* the reactant complex of the gas-phase abstraction CuI + SiCl3 → Cu + SiCl3I, doublet: PW6B95-D3(BJ)//ωB97X-D3(BJ) (remark: not checked against measurements) H(298 K) − ΣH(free reactants, 298 K) -117.1 kJ mol⁻¹
* post-reaction complex of the ligand exchange RhHCl2 + AlH3 → RhH2Cl + AlH2Cl in the gas phase, spin multiplicity 3: ωB97M-V//ωB97X-D3(BJ) (remark: not checked against measurements) H(298 K) − ΣH(free reactants, 298 K) -220.4 kJ mol⁻¹
* intermediate of the gas-phase ligand exchange Ni(CH2CHCH2)Cp + Al(N(CH3)2)3 → Ni(N(CH3)2)Cp + Al(CH2CHCH2)(N(CH3)2)2, total spin 0, having both the existing and the new bonds: PW6B95-D3(BJ)//ωB97X-D3(BJ) (remark: not checked against measurements) H(298 K) − ΣH(free reactants, 298 K) -61.9 kJ mol⁻¹
* product complex of the gas-phase silylation Ir(acac)3 + SiH4 → Ir(SiH3)(acac)2 + Hacac, singlet; Hacac: acetylacetone (enol), acac: acetylacetonate: r2SCAN-D4//ωB97X-D3(BJ) (remark: not checked against measurements) H(298 K) − ΣH(free reactants, 298 K) -11.2 kJ mol⁻¹
* product complex of the gas-phase ligand exchange Ti(N(CH3)2)2Cl2 + Si2H6 → TiH(N(CH3)2)Cl2 + CH3N(CH3)SiH2SiH3, calculated as a singlet: PBE0-D3(BJ)//ωB97X-D3(BJ) (remark: not checked against measurements) H(298 K) − ΣH(free reactants, 298 K) 27.2 kJ mol⁻¹
* product complex (PC) of the gas-phase ligand-exchange reaction PtCl2(CO)2 + Al(N(CH3)2)3 ⟶ Pt(N(CH3)2)Cl(CO)2 + Al(N(CH3)2)2Cl, calculated as a singlet: ωB97M-V//ωB97X-D3(BJ) (remark: not checked against measurements) H(298 K) − ΣH(free reactants, 298 K) -155.2 kJ mol⁻¹
* association complex formed by WH(CH3)5 and AlH3 in the gas phase before they exchange ligands to yield WH2(CH3)4 and AlH2(CH3), calculated as a singlet: ωB97M-V//ωB97X-D3(BJ) (remark: not checked against measurements) H(298 K) − ΣH(free reactants, 298 K) -135.8 kJ mol⁻¹
* product complex of the gas-phase abstraction Rh(EtCp)(CO)2 + O → Rh(cyclo[C(CH2CH2)CHCHCHCH])(CO)2 + OH, spin multiplicity 3: ωB97M-V//ωB97X-D3(BJ) (remark: not checked against measurements) H(298 K) − ΣH(free reactants, 298 K) -80.0 kJ mol⁻¹
* an intermediate of the gas-phase protolysis IrCl3 + N2H4 → Ir(NH2NH)Cl2 + HCl, triplet, whose only reacting bonds are the old H-N and the new Ir-N: PBE0-D3(BJ)//ωB97X-D3(BJ) (remark: not checked against measurements; strong spin-orbit coupling is left out) H(298 K) − ΣH(free reactants, 298 K) -73.9 kJ mol⁻¹
* product adduct of MoOBr2 and Si(O)(NH2)3 resulting from the gas-phase reaction between MoO2Br2 and Si(NH2)3, doublet; second reactant: a molecular model of a K centre, which is a threefold Si with an unpaired electron; surface modeled: silicon nitride: r2SCAN-D4//ωB97X-D3(BJ) (remark: not checked against measurements) H(298 K) − ΣH(free reactants, 298 K) -325.0 kJ mol⁻¹
* the reactant complex of the gas-phase reaction HfCl4 + Si(OH)3(Si(OH)3) → Hf(Si(OH)3)Cl3 + SiCl(OH)3, singlet; second reactant: a molecular model of an oxygen vacancy, which is an Si-Si bond; surface modeled: silica: PW6B95-D3(BJ)//ωB97X-D3(BJ) (remark: not checked against measurements) H(298 K) − ΣH(free reactants, 298 K) -135.1 kJ mol⁻¹
* product complex (PC) for TaH3I2 + H2 → TaH4I + HI (protolysis, gas phase), calculated as a singlet: PW6B95-D3(BJ)//ωB97X-D3(BJ) (remark: not checked against measurements) H(298 K) − ΣH(free reactants, 298 K) 134.6 kJ mol⁻¹
* an intermediate of the gas-phase ligand exchange Ir(acac)(cod) + SiH(CH3)3 → IrH(cod) + Si(CH3)3(OC(CH3)(CHC(CH3)(O))), singlet, whose only reacting bonds are the old Ir-O and the new Ir-H; acac: acetylacetonate, cod: 1,5-cyclooctadiene: PW6B95-D3(BJ)//ωB97X-D3(BJ) (remark: not checked against measurements) H(298 K) − ΣH(free reactants, 298 K) -23.8 kJ mol⁻¹
* the reactant complex of the gas-phase reaction MoH2Cp2 + Si(OOH)(OSiH3)3 → MoH(OOSi(OSiH3)3)Cp2 + H2, singlet; second reactant: a molecular model of a hydroperoxide; surface modeled: silica: ωB97M-V//ωB97X-D3(BJ) (remark: not checked against measurements) H(298 K) − ΣH(free reactants, 298 K) -55.8 kJ mol⁻¹
* reactant complex of the gas-phase ligand exchange Cu(acac)2 + AlI3 → Cu(acac)I + Al(acac)I2, doublet; acac: acetylacetonate: PBE0-D3(BJ)//ωB97X-D3(BJ) (remark: not checked against measurements) H(298 K) − ΣH(free reactants, 298 K) -153.0 kJ mol⁻¹
* product complex (PC) for AlH(CH3)2 + H2O2 → AlH(CH3)(OOH) + CH4 (protolysis, gas phase), calculated as a singlet: PBE0-D3(BJ)//ωB97X-D3(BJ) (remark: not checked against measurements) H(298 K) − ΣH(free reactants, 298 K) -152.5 kJ mol⁻¹
* entrance-channel complex of the gas-phase YCl3 + HI → YCl2I + HCl protolysis, calculated as a singlet: ωB97M-V//ωB97X-D3(BJ) (remark: not checked against measurements) H(298 K) − ΣH(free reactants, 298 K) -52.2 kJ mol⁻¹
* entrance-channel complex of the gas-phase Hf(NH2)2Cl2 + NH3 → Hf(NH2)3Cl + HCl protolysis, calculated as a singlet: PW6B95-D3(BJ)//ωB97X-D3(BJ) (remark: not checked against measurements) H(298 K) − ΣH(free reactants, 298 K) -76.7 kJ mol⁻¹
* an intermediate of the gas-phase ligand exchange Mo(CH2CHCH2)Cp(CO)2 + BCl3 → MoCpCl(CO)2 + BCl2CH2CHCH2, singlet, with both the old and the new bonds: PBE0-D3(BJ)//ωB97X-D3(BJ) (remark: not checked against measurements) H(298 K) − ΣH(free reactants, 298 K) -32.1 kJ mol⁻¹
* the reactant complex of the gas-phase ligand exchange WH3F3 + AlH3 → WH4F2 + AlH2F, singlet: ωB97M-V//ωB97X-D3(BJ) (remark: not checked against measurements) H(298 K) − ΣH(free reactants, 298 K) -95.7 kJ mol⁻¹
* pre-reaction complex for the gas-phase abstraction reaction RhCl(CO)2 + GeH3 → Rh(CO)2 + GeH3Cl, S = 1/2: PW6B95-D3(BJ)//ωB97X-D3(BJ) (remark: not checked against measurements) H(298 K) − ΣH(free reactants, 298 K) -146.4 kJ mol⁻¹
* the reactant complex of the gas-phase ligand exchange RuHCl(CO)3 + SiH4 → RuH2(CO)3 + SiH3Cl, singlet: PW6B95-D3(BJ)//ωB97X-D3(BJ) (remark: not checked against measurements) H(298 K) − ΣH(free reactants, 298 K) -42.2 kJ mol⁻¹
* product complex of the gas-phase reaction Hf(CH3)2Cp2 + SiCl(OSiH3)3 → Hf(CH3)2CpCl + Si(OSiH3)3(cyclo[CHCHCHCHCH]), singlet; second reactant: a molecular model of a chloride; surface modeled: silica: r2SCAN-D4//ωB97X-D3(BJ) (remark: not checked against measurements) H(298 K) − ΣH(free reactants, 298 K) 24.5 kJ mol⁻¹
* association complex formed by MoOCl3 and Al(C2H5)3 in the gas phase before they exchange ligands to yield MoO(C2H5)Cl2 and Al(C2H5)2Cl, S = 1/2: PBE0-D3(BJ)//ωB97X-D3(BJ) (remark: not checked against measurements) H(298 K) − ΣH(free reactants, 298 K) -51.5 kJ mol⁻¹